Calculated properties

crystal	space group	case	method	band gap in PBE [eV]
YSn	Cmcm, no. 63	compare: elements	PBE	0.00